Computed values

Q: What does SevenNet-0 (machine-learned potential) give for Al3Si5N9O (space group No. 57)?
A: The cell volume per atom is 10.5 Å^3/atom.

Q: What does EAM (force field) give for Cu5Fe (space group No. 65)?
A: The cell volume per atom is 11.9 Å^3/atom.